AcSCl [F-43m] was studied in r2SCAN's harmonic phonons, where its zero-point shift of the gap at a fixed lattice, with r2SCAN's phonons equals -241 meV and its shift of the gap at 300 K at a fixed lattice, with r2SCAN's phonons equals -479 meV. SrHfB2O6 [R-3] was studied in r2SCAN's harmonic phonons, where its zero-point shift of the gap at a fixed lattice, with r2SCAN's phonons equals -689 meV and its shift of the gap at 300 K at a fixed lattice, with r2SCAN's phonons equals -877 meV. Within r2SCAN's harmonic phonons, Al4B6O15 [R3] is found to have a zero-point shift of the gap at a fixed lattice, with r2SCAN's phonons of -962 meV and a shift of the gap at 300 K at a fixed lattice, with r2SCAN's phonons of -1045 meV. MgB4 [Pnma] was studied in r2SCAN's harmonic phonons, where its zero-point shift of the gap at a fixed lattice, with r2SCAN's phonons equals -88 meV and its shift of the gap at 300 K at a fixed lattice, with r2SCAN's phonons equals -114 meV. Within r2SCAN's harmonic phonons, Mo6MgCaS8 [P1] is found to have a zero-point shift of the gap at a fixed lattice, with r2SCAN's phonons of -93 meV and a shift of the gap at 300 K at a fixed lattice, with r2SCAN's phonons of -168 meV.